DFT results

r2SCAN ΔSCF gives the Hᵢ-S_O associate in α-quartz silicon dioxide [P3₂21, trigonal] (charge +1, atom: S with 1 H at 1.37 Å, 2 Si at 2.17 to 2.19 Å and 1 O at 2.80 Å, part of the defect) (remark: such values missed their lab check, which had only other elements) a S 2p XPS chemical shift vs. S on the O site (q = 0) of 3.00 eV, an initial-state S 2p binding-energy shift with respect to the S_O defect with charge 0 of 2.96 eV and a S 2p XPS shift due to final-state effects (referenced to sulfur substituting for oxygen in the 0 charge state) of 0.04 eV.
r2SCAN ΔSCF gives a Ti_W center in 2H-tungsten disulphide [P6₃/mmc, hexagonal] (2H polytype, at the measured lattice, charge -2, atom: S with 1 Ti at 2.40 Å and 2 W at 2.40 Å, 2.4 Å from the defect) (remark: such values missed their lab check, which had only other elements) a S 2p BE shift vs. pristine crystal of -1.48 eV, an initial-state contribution to the S 2p core-level shift relative to the perfect crystal of -1.46 eV and a screening contribution to the S 2p binding-energy shift with respect to the pristine crystal of -0.02 eV.
HSE06 ΔSCF on r2SCAN geometries predicts that the Va_S-O_S associate in molybdenite (molybdenum(IV) sulfide) [P6₃/mmc, hexagonal] (2H polytype, at the measured lattice, charge 0, atom: S with 3 Mo at 2.40 to 2.43 Å, 3.1 Å from the defect) (remark: such values missed their lab check, which had only other elements) has a S 2p BE shift vs. pristine crystal of 0.02 eV.